PBE run on Mg3ZnO4 (Pm-3m), neutral Mg vacancy, 32-atom cell (remark: doubtful: the moment doesn't fit the electron count, so bands are partly filled on this k-mesh) finished: calculated widest gap near the Fermi level = 2.365 eV, calculated gap between filled and empty levels = 0.000 eV
PBEsol run on MgSSe4Zn4 (R3m, #160) finished: calculated widest gap near the Fermi level = 1.373 eV, calculated gap between filled and empty levels = 1.373 eV
PW91 run on PbSiCTe, neutral Te-on-Pb antisite in a sheet, 36-atom cell finished: calculated widest gap near the Fermi level = 0.731 eV, calculated gap between filled and empty levels = 0.000 eV
SCAN run on Ga2Se4Zn (I-4, #82), ε_biaxial = +3%, strain plane (001) finished: calculated widest gap near the Fermi level = 1.567 eV, calculated gap between filled and empty levels = 1.567 eV; vs observed: unstrained Ga2Se4Zn (defect chalcopyrite, I-4): band gap 2.2 eV (298 K, approximate)
HSE06+D3(BJ) run on AlAs6Ga5 (R3, #146), neutral V_As defect (site 4 of 4), 48-site supercell (remark: doubtful: the step to a band edge, which was taken from another method's bands, may not hold here) finished: calculated widest gap near the Fermi level = 1.206 eV, calculated gap between filled and empty levels = 0.000 eV
r2SCAN run on Cd4SeTe3 (P3m1, #156), S_Te defect (site 1 of 3), sublattice concentration 1/12 finished: calculated widest gap near the Fermi level = 0.739 eV, calculated gap between filled and empty levels = 0.739 eV
PBE run on GeO8Si3 (P2/m, #10), neutral V_O defect (site 2 of 4), 48-site supercell finished: calculated widest gap near the Fermi level = 3.022 eV, calculated gap between filled and empty levels = 3.022 eV
PBE run on WTe2, neutral W-on-Te antisite in a sheet, 36-atom cell finished: calculated widest gap near the Fermi level = 0.884 eV, calculated gap between filled and empty levels = 0.000 eV